Calculated properties

adsorbate-free Au(111) surface, ordered monolayer of the carboxylic acid C12H22O2 (R-COOH → RCOO* + ½ H2, R = undec-10-enyl), 3.92 molecules per nm², 2 per cell / rev-vdW-DF2 (remark: this kind of calculation missed its lab check; without the herringbone reconstruction) / monolayer thickness (from the uncoated surface's top atom to the molecules', not counting H) 12.7 Å
vacancy on a W site near the hexagonal BN/monolayer WSe$_{2}$ interface, 3.2 Å into the monolayer WSe2 from interface 2, at a site bonded to 6 Se / HSE06+D3(BJ) (remark: one site in one model) / net spin moment (charge state 0) 0.00 μB / shortest distance across the vacancy, Se-Se (charge state 0) 3.23 Å
α-quartz SiO2(10-10) with 7.6 vicinal silanols per nm², etch step (*O)3SiF + HF(g) → (*O)2SiF2 + *OH (HF breaking the Si-O back bond, with a neighbouring group of the surface as the proton's relay), 1.31 nm² cell / r2SCAN+rVV10 / highest occupied level of the slab (before the step, relative to vacuum) -8.35 eV / lowest unoccupied level of the slab (before the step, relative to vacuum) -2.05 eV / change in the cell's outward dipole (at the transition state, from the surface before the step) -0.14 e Å
InN(0001) with co-adsorbed H on surrounding sites, reaction CH3* + H* → CH2* + H2(g) (elimination from an adsorbed fragment; the group's H leaves with the other site's H) at two neighbouring top atoms (In-CH3 and In-H), H on three top atoms in four, 1.30 nm² cell / ωB97M-V//r2SCAN+rVV10 (remark: not checked against measurements) / reaction energy (to the separated products) 1.76 eV / reaction energy (to the separated products, at the best site found) 1.69 eV / reaction energy (to the adsorbed products, before desorption) 1.59 eV / desorption energy of the gaseous product 0.17 eV